Simulation summary

Ge$_{3}$Si in P3m1, trigonal (uniaxially strained by -1.5% along [0001]) was studied in Tersoff (force field) (remark: without LO-TO splitting), where its top zone-centre optical mode equals 437 cm^-1.

Within PBE, Au$_{2}$In$_{6}$Sn in P$\bar{3}$m1, trigonal (P3m1 ordering, 33% unlike pairs) (remark: doubtful: it includes the strain energy of another functional's geometry) is found to have a ΔE$_{f}$ of -0.10 eV/atom.